First-principles data

Compound; Symmetry; Case; Functional; Remark; Workfunction [eV]; experimental value
PdRh2Mg6(0001) surface; P-3m1; 16.9 Å film; WC; -; 2.66; -
RhLaAsF(101) surface; P4/nmm; 10.9 Å film; HISS; -; 3.67; -
Al2Ag4La(100) surface; I4/mmm; 7.0 Å film; DFT-HSE06; -; 3.74; -
GaMg2(10-10) surface; P-62m; 4.7 Å film; DFT-PBEsol; -; 4.04; -
K2Ni3S4; Fddd; (010) surface, 9.9 Å film; DFT-PBEsol; -; 4.12; -
BiInMg(110) surface; F-43m; 9.9 Å film; SG4; -; 3.82; -
AgPd5Sc4(110) surface; P4/mmm; 4.7 Å film; DFT-r2SCAN; -; 3.68; -
TaHf2Se3Te3; Cm; free-standing 2D crystal, 1 layer; r2SCAN+D3(BJ)-ATM+SOC; -; 4.71; -
Ta3Si; I-4; (110) surface, 14.4 Å film; DFT-HSE06; -; 3.84; -
LaRh2SbAs; P4/nmm; (100) surface, 6.6 Å film; DFT-r2SCAN; -; 3.94; -
GaMg3(111) surface; Pm-3m; 12.4 Å film; v2-sregTM; -; 3.80; -
Zn4Pt5Sc(110) surface; P4/mmm; 8.2 Å film; vdW-DF-C09; -; 4.30; -
Ti6Ga2C; Fm-3m; (111) surface, 9.4 Å film; DFT-PBEsol; -; 4.28; -
CuAu3Hf2(110) surface; P4mm; 9.8 Å film; DFT-PBEsol; -; 4.50; -
Al4CuPdY2(010) surface; Amm2; 4.2 Å film; DFT-HSE06; -; 3.72; -
Al3GaN3Sb; -; Va_Al× center (site 3 of 3) in a sheet, 32-atom cell; DFT-PBEsol; doubtful; 4.72; -
AlCo2Ir(110) surface; P4/mmm; 9.2 Å film; DFT (LDA); doubtful; 4.91; -
GaPd2BaSb(100) surface; P4/nmm; 9.3 Å film; DFT (LDA); -; 3.47; -
gray As; R-3m; sheet, 3 layers; r2SCAN+D3(BJ); -; 4.22; As (R-3m): work function 3.75 eV (flagged relatively uncertain, photoemission)
PdFeYSi2(100) surface; I-4m2; 9.9 Å film; DFT-HSE06; doubtful; 4.23; -
PdPtTe3S; -; Ni_Pt center in a sheet, 1 in 4; r2SCAN+rVV10; doubtful; 4.55; -
VTiO4(001) surface; Pmma; 9.4 Å film; r2SCAN+rVV10; -; 5.23; -
Al4Ni5Zr(110) surface; P4/mmm; 4.1 Å film; N12; -; 4.13; -
Ir4LaGe6; -; film, in (001) orientation,, about 9 Å thick (on the ordered crystal's own axes), with Sn for the outermost Ge; DFT-PBEsol; -; 4.52; -
BiFr3; -; film, in (110) orientation,, about 10 Å thick, with Cs for the outermost Fr; DFT-r2SCAN; -; 2.21; -
Mg4ScZn5; P4/mmm; (110) surface, 9.2 Å film; DFT-r2SCAN; doubtful: the cells may differ in a second way, such as a distortion that only some of them made, so their differences needn't come from the stated change; 3.78; -
Ru3B; Cmcm; (110) surface, 10.6 Å film; r2SCAN+D3(BJ)-ATM+SOC; -; 4.44; -
Fe3In; P63/mmc; (10-10) surface, 9.3 Å film; DFT-r2SCAN; -; 4.34; -
ZnAgYLa(110) surface; P4mm; 5.1 Å film; r2SCAN+SOC; -; 2.98; -
Ti5Sb3(101) surface; I4/mcm; 7.2 Å film; DFT-HSE06; -; 3.98; -
SnAg2Ba2; -; film, in (010) orientation,, about 13 Å thick (on the ordered crystal's own axes), with Au for the outermost Ag; DFT-PBEsol; -; 2.83; -
lithium monoarsenide(010) surface; P21/c; 10.5 Å film; DFT-PBEsol; -; 4.26; -